Calculated properties

[PBEsol] NaSc2Te4 (P2/m): resistivity at 300 K of a square wire 8 nm wide = 58.7 μΩ cm
[PBEsol] cubic zirconium nitride: resistivity at 300 K of a square wire 8 nm wide = 17.0 μΩ cm
[r²SCAN] VMo2 (P-3m1), spin-orbit: if heavy: resistivity at 300 K of a square wire 8 nm wide = 10.2 μΩ cm
[PBEsol] CuBe4Al (F-43m): resistivity at 300 K of a square wire 8 nm wide = 29.2 μΩ cm
[PBEsol] Sc5Si2S3 (C2/m): resistivity at 300 K of a square wire 8 nm wide = 38.1 μΩ cm
[PBEsol] LiCu2O3 (Pmmn): resistivity at 300 K of a square wire 8 nm wide = 8.9 μΩ cm
[PBEsol] Ti3BeB5 (P-62m): resistivity at 300 K of a square wire 8 nm wide = 19.9 μΩ cm
[PBEsol] MgZr2H6 (P-3m1): resistivity at 300 K of a square wire 8 nm wide = 30.8 μΩ cm
[PBEsol] Sn5Sb6 (R-3m): resistivity at 300 K of a square wire 8 nm wide = 32.6 μΩ cm
[PBEsol] hafnium nitride (HfN) (P6_3/mmc): resistivity at 300 K of a square wire 8 nm wide = 22.8 μΩ cm